Simulation summary

According to GGA-PBEsol, W2MoGe3Si3 (Amm2) has a mean atomic volume of 14.1 Å^3/atom.
According to HSE06 hybrid DFT, a neutral Al monovacancy (V_Al) in ordered AlP0.25As0.25Sb0.5 (I-4) (40-atom supercell, elemental reference states) (remark: doubtful: it includes the strain energy of another functional's geometry) has a formation enthalpy of 4.12 eV.
According to HSE06 hybrid DFT, the (10-10) surface of ScMoO2 (R-3m) (4.4 Å film) (remark: doubtful: it includes the strain energy of another functional's geometry) has a surface energy σ of 1.03 J m⁻².
According to r2SCAN meta-GGA, the Ga3NiRh2Zr3(10-10) surface (P-62m) (d_slab = 6.2 Å) has an E_vac − EF of 3.78 eV.